First-principles data

Calculations on an Ag-on-Pd substitution in PdSe2O5 [C2/c] (1 of 4 replaced) with r2SCAN+rVV10 yield a cell parameter a of 12.25 Å, a lattice parameter b of 5.575 Å, a lattice parameter c of 7.142 Å, an average bond length at the dopant site (4 nearest neighbors) of 2.139 Å and a relative change in volume per atom of 0.795 %. Calculations on a Zn-on-Cd substitution (next to 1 S and 3 Se) in MgCd5S2Se4 [R3] (1 of 10 replaced) with r2SCAN yield a cell parameter a of 7.330 Å, a lattice parameter c of 20.63 Å, an average bond length at the dopant site (4 nearest neighbors) of 2.443 Å and a relative change in volume per atom of -1.964 %. With r2SCAN, we obtain for a Sc-on-Y substitution in Ba2YMoO6 [Fm-3m] (1 of 4 replaced) a cell parameter a of 8.341 Å, an average bond length at the dopant site (6 nearest neighbors) of 2.153 Å and a relative change in volume per atom of -1.795 %. Calculations on spinel Mg2VO4 with PBEsol yield a cell parameter a of 8.327 Å. Experiment gives it a = 8.39 Å (inverse spinel). Calculations on CaPd2Sn [Pmmn] with r2SCAN yield a cell parameter a of 4.602 Å, a lattice parameter b of 6.921 Å and a lattice parameter c of 5.359 Å. With PBEsol, we obtain for Pt2NiZn [P4/mmm] a cell parameter a of 3.890 Å and a lattice parameter c of 3.525 Å. Calculations on Cd2SnZn2Te5 [Cm] with HSE06 yield a cell parameter a of 8.016 Å, a lattice parameter b of 23.14 Å and a lattice parameter c of 4.506 Å. With r2SCAN, we obtain for a Ni-on-vanadium substitution in strontium orthovanadate [R-3m] (1 of 4 replaced) a cell parameter a of 5.601 Å, a lattice parameter c of 20.18 Å and a relative change in volume per atom of 0.005 %. Calculations on Mn2NiAs [F-43m] with PBEsol yield a cell parameter a of 5.710 Å, a mass per unit volume of 8.687 g/cm³, a mean distance to the closest neighbouring atom of 2.473 Å and a mean bond length at the Ni site for 8-fold coordination of 2.473 Å. With r2SCAN, we obtain for a Cs-on-Ba substitution in barium cadmium diphosphate [P-1] (1 of 4 replaced) a cell parameter a of 5.659 Å, a lattice parameter b of 7.187 Å, a lattice parameter c of 7.810 Å, an average bond length at the dopant site (10 nearest neighbors) of 3.096 Å and a relative change in volume per atom of 3.681 %. With PBEsol, we obtain for In5N2P2Sb [I-4m2] a cell parameter a of 3.917 Å, a lattice parameter c of 29.31 Å, a mass per unit volume of 5.802 g/cm³, a mean distance to the closest neighbouring atom of 2.373 Å and a minimum atomic pair distance r_min of 2.219 Å. With r2SCAN, we obtain for a Li-on-Ag substitution (next to 2 Ag and 10 Pt) in Pt5Ag3 [Cmmm] (Li doping level: 8.33%) a cell parameter a of 7.834 Å, a lattice parameter b of 8.134 Å, a lattice parameter c of 3.954 Å, an average bond length at the dopant site (12 nearest neighbors) of 2.772 Å and a relative change in volume per atom of -0.829 %.